DFT results

tetragonal ordered TiIn0.5Ga0.5 (No. 123) | AM05 (remark: doubtful: it includes the strain energy of another functional's geometry) | ΔEf -0.38 eV atom⁻¹